Simulation summary

We ran scalar-relativistic CCSD(T) on an isolated pair of neutral Zn and I atoms (lowest electronic state found, relative to the separate atoms) (remark: not checked against measurements) and found that its energy relative to the separated atoms at R = 0.7 Å is 755.4 eV, its energy relative to the separated atoms at R = 0.8 Å is 459.2 eV, its energy relative to the separated atoms at R = 0.9 Å is 278.8 eV, its energy relative to the separated atoms at R = 1 Å is 171.0 eV, its energy relative to the separated atoms at R = 1.1 Å is 107.1 eV and its energy relative to the separated atoms at R = 1.2 Å is 68.55 eV.
We ran r2SCAN on r2SCAN+rVV10 geometries on one H2O molecule in densified amorphous SiO2 (at one cell's bottleneck, in a ring of 10 Si and 10 O atoms, centred 1.53 Å from the nearest atom of the undisturbed glass, closest contact H to O 1.48 Å) (remark: not checked against measurements; the glass is a bond-switching model; a lower path may be missing) and found that its permeation barrier (highest point on the lowest-barrier path through the glass, relative to the free gas) is 1.00 eV and its Ea for diffusion (highest transition state on the easiest route through the glass vs. the most stable site) is 1.45 eV.
When the third transition state in the aqueous cleavage of the Sn-O bond of Sn(OH)3-OGa(OH)2(H2O) (a cluster model of an oxide of In, Ga, Zn or Sn, such as IGZO or ITO) by oxalic acid (3 further explicit waters, etchant at 1 mol/L, a path on which the metal first binds the new group; at this point: Sn-O breaks) is calculated with ωB97M-V/SMD//B3LYP-D4, the partial charge on the central Sn from IAO population analysis is 2.01 e and the IAO atomic charge on the departing O atom is -0.91 e.
When an O atom (bonded to 1 In, 1 Ga and 1 Zn; 2.11 Å from the defect) at interstitial H (charge -1; as a hydroxyl; nearest metals Zn at 2.4 Å, Zn at 2.5 Å, Ga at 2.5 Å, Zn at 2.9 Å and Zn at 3.1 Å) in InGaZnO4 quenched into the amorphous state at 270 K ps⁻¹ is calculated with LAK on r2SCAN geometries (remark: such values missed their lab check; a learned potential made the glass; metals trap two of the electrons, and in HSE06 such forms are almost never as stable as charge +1), the ¹⁷O C_Q is -3.50 MHz.
We ran LC-ωPBE-D3(BJ)/SMD//B3LYP-D4 on the aqueous oxidation of the Si-C bond of Si(OH)3-CH2SiH3 (a cluster model of SiC or SiCO) by HO2⁻ (extra explicit H2O: 3, etchant: 1 mol/L, reaction type: multistep oxidation) (remark: this method missed its lab check) and found that its Gibbs energy of activation at 25 °C taken as the largest increase from the reactants or any preceding minimum is 155.0 kJ/mol and its log10 of the per-bond transition state theory rate in s⁻¹ at 25 °C in 1 M etchant is -14.4.
We ran PBEsol on HSE06 geometries on Al on Si's site next to interstitial Fe in diamond cubic Si (space group Fd-3m) (charge +1, spin 2, about Cs symmetry, nucleus: Si with 3 Si at 2.35 to 2.40 Å, 1 Al at 2.51 Å and 1 Fe at 2.61 Å, 2.61 Å from the atom with the most spin, mean of 2 alike) and found that its Voronoi spin population of the atom is 0.082 electrons.
When interstitial C in β-Si3N4 (space group P63/m) (charge +3, spin 1/2, about Cs symmetry, nucleus: N with 1 C at 1.41 Å and 2 Si at 1.73 Å, 1.41 Å from the atom with the most spin) is calculated with hybrid DFT (HSE06), the principal component of A(¹⁴N) with the smallest absolute value is 9.10 MHz, the ¹⁴N principal hyperfine coupling constant (middle by magnitude) is 9.33 MHz, the A(¹⁴N) principal value (largest in magnitude) is 32.3 MHz and the core contribution to A_iso(¹⁴N) is -6.65 MHz.
We ran scalar-relativistic r2SCAN on the antimony–bismuth neutral-atom pair in isolation (ΔE = E_pair − ΣE_atom, lowest electronic state identified) (remark: not checked against measurements; lacks spin-orbit coupling, which matters here) and found that its energy relative to the separated atoms at R = 1.2 Å is 156.1 eV, its energy relative to the separated atoms at R = 1.3 Å is 102.2 eV, its energy relative to the separated atoms at R = 1.4 Å is 67.45 eV, its energy relative to the separated atoms at R = 1.5 Å is 44.57 eV, its energy relative to the separated atoms at R = 1.6 Å is 29.20 eV and its energy relative to the separated atoms at R = 1.8 Å is 11.46 eV.